compound	case	theory	remark	strongest-binding-site segregation energy, relative to the most stable site in bulk W (negative if bound) [eV]
Mo impurity at the bcc W Σ5 (310)[001] symmetric tilt GB	1.26 solute atoms per nm²	RPBE	the same calculation in r2SCAN missed its lab check	-0.10